When Al$_{2}$GaN$_{3}$ [Cm] is calculated with r²SCAN with the gap of HSE06, with independent particles, the maximum principal index of refraction at λ = 532 nm is 2.14.